- Fm-3m Pt(110) on P42/mnm Bi2MgO6(110): r2SCAN+rVV10 (remark: this method failed a lab check: work of separation) interface separation energy 2.48 J m⁻²
- R-3m Sr2NBr(0001) on I-42d CuInS2(101): r2SCAN+rVV10 interface separation energy 0.540 J m⁻², shortest nearest-neighbor distance across the interface 2.67 Å, interface dipole potential -0.191 eV
- SrCN₂ (11-20)/rhombohedral Al₂O₃ (01-12), coincidence cell 2: r2SCAN+rVV10 interface separation energy 1.03 J m⁻², shortest nearest-neighbor distance across the interface 2.00 Å, interface dipole potential -2.06 eV
- CuPd(110) on HfO2(001) (tetragonal zirconia structure): r2SCAN+rVV10 (remark: this method failed a lab check: a work of adhesion's change between two substrates) work of interfacial separation per unit area 1.26 J m⁻², work of adhesion Wad (at most 2γ_metal) 1.26 J m⁻², contact angle (CA) 111 deg
- 4H SiC (10-10)/ZnGa₂O₄ (111): r2SCAN+rVV10 interface separation energy 3.61 J m⁻², shortest nearest-neighbor distance across the interface 1.62 Å, interface dipole potential 2.55 eV
- InGaSb₂ (001) [zincblende (100)]/YCuS₂ (100): r2SCAN+rVV10 interface separation energy 0.431 J m⁻², shortest nearest-neighbor distance across the interface 2.34 Å, interface dipole potential 0.0297 eV
- NaLuS₂ (0001)/InSe (0001) (P-6m2): r2SCAN+rVV10 interface separation energy 0.291 J m⁻², shortest nearest-neighbor distance across the interface 3.19 Å, interface dipole potential -0.804 eV
- Co₂AlSi₂ (01-11)/monoclinic Ga₂O₃ (100): r2SCAN+rVV10 (remark: this method failed a lab check: work of separation) interface separation energy 1.12 J m⁻²